DFT (PBEsol) run on Ga₂Se₃ monolayer (α-In₂Se₃ prototype), at +1% biaxial strain, in a form with sixfold metals and the middle anion moved along a lattice vector, on the polar form's lattice (remark: not checked against measurements) finished: energy measured from that of the polar configuration = 66.97 meV per 5-atom cell